First-principles data

[r2SCAN] γ'-MoC (P6_3/mmc): mean density of states in a window of roughly ±0.2 eV centred on EF = 0.331 states/eV per atom
[PBE] Eu2SeTe (R-3m) (remark: doubtful): mean density of states in a window of roughly ±0.2 eV centred on EF = 0.632 states/eV per atom, electron spin polarization in an energy window around EF = 85.97 %